First-principles data

| formula | symmetry | case | theory | remark | largest local magnetic moment (spin contribution) [μB] |
|---|---|---|---|---|---|
| MnZnCr4S8 | I-4m2 | - | PBEsol+U | - | 4.457 |
| V2AlF9 | P-3m1 | - | r2SCAN+rVV10 | - | 1.647 |
| La2RuAlO6(11-20) surface | R-3 | 5.5 Å thick layer | DFT-HSE06 | - | 1.869 |
| TaTi2O6(001) surface | P4_2/mnm | 4.5 Å thick layer | BLYP | - | 0.466 |
| Cs2InCrI3Cl3 | Fmm2 | - | DFT (LDA) | - | 3.283 |
| BaH2Cu3V2O10 | C2/m | neutral vanadium on the Cu site (2-fold site), 36-atom supercell | DFT-r2SCAN | not the ground state; doubtful: differences from other cells or methods may come from unequal k-meshes, smearings or other settings | 1.577 |
| MnCo3 | R-3m | (0001) surface, 15.8 Å film | DFT-PBEsol | doubtful: the cells may be in different spin or electronic states, so their differences needn't come from the stated change | 2.461 |
| Mn2CuAs2O8(001) surface | P-1 | 6.2 Å thick layer | HSE12 | - | 4.296 |
| BaTiNiAs2 | - | (100) film, about 12 Å thick | DFT-r2SCAN | - | 0.624 |
| Tl2VCl6 | Fm-3m | - | optB86b-vdW+U | - | 1.313 |
| Ba3NiGe2O8 | P-3m1 | - | vdW-DF-cx | - | 1.571 |
| Sr2MnZnO2S2 | Cm | - | DFT-r2SCAN | - | 3.906 |
| M'-yttrium tantalate | - | point defect Mo_Ta, 1/4 substitution | DFT-PBEsol | doubtful: differences from other cells or methods may come from unequal k-meshes, smearings or other settings | 0.508 |
| c-boron nitride | - | point defect Mn_B, 1/27 substitution | DD-RSH-CAM | doubtful: differences from other cells or methods may come from unequal k-meshes, smearings or other settings | 3.841 |
| Cs2PuO2Br4 | C2/m | - | DFT-PBEsol | - | 2.351 |
| WV2O6(100) surface | P4_2/mnm | 4.6 Å thick layer | DFT-HSE06 | - | 1.546 |
| hexagonal lithium peroxide | P6_3/mmc | point defect Cu_Li (site 2 of 2), with 6.25% copper | DFT-r2SCAN | - | 0.202 |
| La2Cl5At | Pm | neutral point defect V_La (next to 1 At and 8 Cl), 32-atom supercell | r2SCAN+rVV10 | - | 0.872 |
| TiAl7O12 | P1 | - | DFT-r2SCAN | - | 0.882 |
| 1:2 ordered perovskite barium cobalt tantalate | - | - | rev-vdW-DF2+U | - | 2.727 |
| H2VO3 | C2/c | - | DFT-r2SCAN | - | 0.802 |
| TiMnO4(100) surface | I-4m2 | 7.4 Å thick layer | DFT-HSE06 | - | 2.531 |
| MnAlSi(110) surface | I4mm | 10.6 Å thick layer | DFT-PBEsol | - | 1.884 |
| Mg2InCr3S8 | R-3m | - | DFT-r2SCAN | not the ground state | 2.921 |